Calculated properties

Calculations on RP-structured Ba4Hf3O10 ((001)-oriented film, +2% biaxial strain, Cmce) with LDA (remark: not checked against measurements; functionals give different space groups) yield a strain energy referenced to the fully relaxed, stress-free cell of 208.7 meV per formula unit and a ½(σ11 + σ22) in the film plane (positive when tensile) of 6.3 GPa.

With PBE0-D3(BJ) on r²SCAN+rVV10 geometries, we obtain for the reaction Si-O + NH3 → Si-NH2 + H-O of one molecule with one Si-O bond in low-density a-SiO2 (for one 1.63 Å Si–O bond chosen for its low-energy transition state, attacked Si coordinated by 4 O, leaving O by 2 Si, Si–O–Si angle 125°) (remark: the glass is a bond-switching model) a calculated HOMO–LUMO gap at Γ of the initial molecule-free cell of 8.24 eV, a calculated zone-centre energy gap of the cell before the neighbouring molecule reacts of 7.56 eV, a calculated Γ-point band gap of the cell at the transition state of 7.26 eV and a calculated Γ-point band gap of the product supercell of 7.41 eV.

Calculations on Ga-site Mg adjacent to Ga-site Si (MgGa–SiGa) in zinc blende GaP (charge 0, atom: Mg with 4 P at 2.45 to 2.50 Å, part of the defect) with PBEsol ΔSCF on r²SCAN geometries (remark: such values missed their lab check, which had only other elements; one k-point can split like atoms by about 0.3 eV; the frozen core may make Mg's shifts 10 to 20% too large) yield a Mg 2p core-level binding energy shift relative to substitutional Mg on the Ga site in charge state -1 of 0.36 eV.

Calculations on gaseous Sb(NHMe)3 (name: tris(methylamido)antimony) with binary-encounter-Bethe (BEB) theory on Hartree-Fock orbitals with an ωB97M-V threshold (remark: not checked against measurements) yield an electron energy at the ionization cross section maximum of 73 eV.

Calculations on gaseous Co(cyclo[C(CHCH3)CHCHCHCH])(EtCp) with r²SCAN-D4//ωB97X-D3(BJ) yield a singlet–triplet gap (ES − ET) of -0.9 kJ mol⁻¹.

Calculations on Bi4/MoS2 monolayer, freestanding, with 1 in 16 top S atoms vacant (not reacted with the substrate) with r²SCAN+rVV10 in VASP (remark: this method missed its lab check; only one of the forms has an atom in the vacancy) yield a relative energy of the upright or heaped isomer with respect to the flat-lying isomer of -2.03 eV.

With optB86b-vdW on r²SCAN geometries, we obtain for Ga migration by the vacancy mechanism in RhSi (space group Pnma) (on Si's site, paired with a vacancy of Si, axes b < a < c) (remark: the same calculation in r2SCAN missed its lab check) an extrinsic diffusion activation energy (fixed vacancy concentration) of 0.80 eV.

Calculations on CH2 adsorbed on Ru(0001) precovered with 1.3 PhEt per nm² (1.59 nm² cell, PhEt: ethylbenzene) with rev-vdW-DF2 (remark: this method missed its lab check on clean surfaces; the clean surface's cell may differ in width) yield a coverage-induced change in adsorption energy from the clean surface (positive if weaker) of 0.05 eV.

With HSE06, we obtain for an interface-adjacent O interstitial in the Al2O3/Al0.25Ga0.75N(0001) heterostructure (0.9 Å into the amorphous Al2O3 from interface 1, the Ga face, (0001), of Al0.25Ga0.75N against Al2O3, bonded to 3 Al at charge +1, bonded to 3 Al at charge -2) (remark: one site in one model) a net spin moment, q = -1 of 1 μ_B, an O–Al bond length, the shortest bond of the O atom, in charge state -1 of 1.798 Å, an intrinsic atomic orbital (IAO) partial charge of O in charge state -1 of -0.72 e and a highest Hirshfeld atomic spin density, on O, q = -1 of 0.55 μ_B.

With r2SCAN, we obtain for Si on Hf's site near the interface of amorphous HfO2 on amorphous SiO2 (0.3 Å into the amorphous HfO2 from interface 2, at a site bonded to 7 O, Fermi level at the VBM of amorphous HfO2, against Si and hcp Hf) (remark: one site in one model; not converged with the cell's size; not checked against measurements) a defect formation energy in charge state +2 of 2.73 eV, a defect formation energy in charge state +1 of 3.21 eV, a defect formation energy in charge state 0 of 3.12 eV and a defect formation energy in charge state -1 of 7.57 eV.

With HISS, we obtain for a near-interface V_As in a pseudomorphic Al0.25Ga0.75As/GaAs(001) heterostructure (9.2 Å into the GaAs from interface 1, at a site bonded to 4 Ga, Fermi level at the VBM of GaAs, against grey As) (remark: one site in one model; not checked against measurements) a defect formation energy in charge state +3 of 2.99 eV, a defect formation energy in charge state +2 of 3.27 eV, a defect formation energy in charge state +1 of 3.34 eV, a defect formation energy in charge state 0 of 4.35 eV and a defect formation energy in charge state -1 of 5.26 eV.

With HSE06 on r²SCAN geometries, we obtain for an O atom (bonded to 3 In at 2.01 to 2.10 Å) in a-In-Ga-O (cation ratio In:Ga = 1:1) (undefected host, quenched structure no. 6) (remark: such values missed their lab check; a learned potential made the glass) a nuclear quadrupole coupling constant C_Q of ¹⁷O of 5.69 MHz.

Calculations on the first transition state in the aqueous cleavage of the Si-Si bond of Si(OH)3-Si(GeH3)3 (a cluster model of SiGe) by OH⁻ (3 further explicit waters, etchant at 1 mol/L, associative path; at this point: Si-O forms and H transfer) with B3LYP-D4/C-PCM yield a Si-Si bond distance (bond to the leaving group) of 2.340 Å, an imaginary frequency (absolute value) of 184 cm^-1, a forming Si–O bond distance of 2.360 Å and an angle between the forming bond and the leaving-group bond of 82 °.

Calculations on Rh at an interstitial site (Rh_i) in zinc blende GaAs (spin magnetic moments of 2 and 1 μB in charge states +1 and 0, respectively) with DD-r²SCAN yield an offset ΔQ of the potential energy curve minima for charge states +1 and 0 of 4.06 amu^½ Å and a maximum atomic displacement between charge states +1 and 0 of 0.23 Å.

With rev-vdW-DF2 on r²SCAN+rVV10 geometries, we obtain for single H atom on free-standing 1H-WS2 (monolayer), two S vacancies, one per face, at the shortest possible distance (atom at the site where it lands) a M_tot (spin) of 1 μ_B.

Calculations on wz-AlN:Ca,Sn with 25% Ca and 25% Sn as percentages of all cation sites (zero stress, single Al24Ca12Sn12N48 SQS, homogeneous polarization switching via the nonpolar h-BN-like phase) with r²SCAN+rVV10 yield a transition-state cell volume normalised by the number of cation sites of 24.94 Å³, a c/a ratio at the saddle point of 1.275 and a calculated band-gap energy (at the transition state) of 0.74 eV.